Calculated properties

At the r2SCAN meta-GGA level, SrIrGe₂ (R3̄m) (biaxially strained by +1.5% in the (0001) plane) shows an average volume per atom of 21.6 A^3/atom. According to PET-OMAD-S (machine-learned potential), Na2AlGaS4 (I-4) has a formation energy of -1.09 eV per atom. At the r2SCAN meta-GGA level, Rh₃Zn (P6₃/mmc) shows an ab-plane electron-phonon resistivity at 300 K of 25.40 μΩ-cm, a phonon resistivity ρph parallel to c at T = 300 K of 50.13 μΩ-cm, an electron-phonon interaction constant lambda of 0.490 and an average distance an electron travels between collisions at 300 K of 3.844 nm. According to DFT (PBEsol), ScInS₂ (R3̄m) has a lowest zone-center optical phonon frequency (negative if imaginary) of 51.85 1/cm. At the PBE0 level, BaSnS₃ (R3̄c) shows a calculated bandgap energy of 1.39 eV. According to GLLB-SC, Cd3HgS3Se (P3m1) has a reciprocal of the direction-averaged inverse hole effective mass of 0.305 mₑ. According to HSE06 hybrid DFT, MgCd2Se2Te (Cm) has a calculated bandgap energy of 1.83 eV. According to DFT (PBEsol), Cs₃VO₂S₂ (Imm2) has a lattice constant a of 6.520 Å, a b-axis lattice constant of 10.49 Å, a c of 7.454 Å, a density of 3.557 g cm⁻³ and an avg. NN distance rNN of 2.334 Å. At the HSE06 hybrid DFT level, CsRbK2I4 (P2/m) shows an average volume per atom of 50.5 A^3/atom. According to HSE06 hybrid DFT, Si₃Ge₂Sn (P3m1) (uniaxial strain ∥ [0001]: -2.4%, transverse dimensions constant) has a calculated bandgap energy of 0.51 eV. According to HSE06 hybrid DFT, LaScTa₂O₈ (C2) (constrained to the LaLuTa₂O₈ lattice) (remark: without LO-TO splitting) has a maximum zone-center phonon frequency (no LO-TO splitting) of 791 1/cm. According to PET-OMat-S (machine-learned potential), KSrP (F4̄3m) has a longitudinal sound velocity vl (polycrystalline) of 4.161 km/s, a transverse elastic wave velocity in the polycrystal of 2.130 km/s and a Debye temperature from elastic constants of 218.7 K.